## germanium at the coincidence-lattice interface between Ru(0001) and the Si-terminated (111) face of cubic 3C-SiC, substitutional solute on the Ru sublattice at 1.2 Å from the interfacial plane, 0.76 nm² per solute, 4:3 supercell matching, rotation 30°, in-plane strain in SiC of 1.4% and 1.4%
DFT (r2SCAN) results
remark: not checked against measurements; an idealized interface, with no sites tried inside the SiC
solute segregation energy, referenced to a substitutional site in bulk Ru (negative values favour segregation): -0.54 eV

## Si(100)-(2×1), with one Br on each dimer atom, C atom (in C2H6In; bonded to 3 H and In; one of 2 alike) of reacted InMe3 (split into C2H6BrIn (with Br from the slab, with no bond to the surface) and CH3 (on Si)), coverage 0.85 per nm²
r2SCAN ΔSCF on r2SCAN+rVV10 geometries results
remark: not checked against measurements; other products may be lower
C 1s core-level shift relative to C bonded to 3 H and In in gas-phase InMe3: -0.81 eV
ΔBE_initial(C 1s) vs. C bonded to 3 H and In in gas-phase InMe3: 0.50 eV
ΔEFS(C 1s) relative to C bonded to 3 H and In in gaseous InMe3: -1.31 eV

## 4H-SiC, vanadium at the Si position complexed with a vacancy on the C sublattice, 4H polytype, charge 0, spin 1/2, on the hexagonal site of C and the hexagonal site of Si, about Cs symmetry, nucleus: Si with 3 C at 1.86 to 1.90 Å, 2.79 Å from the atom with the most spin, mean of 2 alike
hybrid DFT (HSE06) results
remark: the isotropic part lacks core polarization
²⁹Si HFC Axx (principal value of smallest magnitude): 30.5 MHz
²⁹Si hyperfine parameter A2 (principal values ordered by magnitude): 34.1 MHz
largest-magnitude principal value of the ²⁹Si hyperfine tensor: 37.3 MHz

## BPSG with an atomic ratio B:P:Si = 3:2:14 (modeled as Si28B6P4O75), reaction P-O + CH3OH → P-OCH3 + H-O of one molecule with one P-O bond, one representative 1.59 Å P–O bond in a 129° P–O–Si linkage, with 4 O ligands on the attacked P and 1 P and 1 Si on the leaving O
r2SCAN on r2SCAN+rVV10 geometries results
remark: not checked against measurements; the glass is a bond-switching model
ΔE(free molecule + empty glass → pre-reaction complex): 0.43 eV